Calculated properties

Calculations on an O atom (neighbours Ga at 1.89 Å (which has 4 O), Zn at 1.89 Å (3 O), Zn at 2.08 Å (4 O), In at 2.28 Å (5 O); 2.64 Å from the defect) at an O vacancy holding one H (charge +1; as H on metal; the missing O was bonded to 2 In and 1 Zn; nearest metals In at 2.1 Å, In at 2.1 Å, Zn at 2.7 Å, Zn at 3.6 Å and Zn at 3.6 Å) in reduced-density amorphous InGaZnO4 (ρ = 5.53 g cm⁻³) with r2SCAN meta-GGA (remark: such values missed their lab check; a learned potential made the glass) yield a ¹⁷O quadrupolar coupling constant C_Q of 2.24 MHz and a quadrupolar asymmetry of 0.71.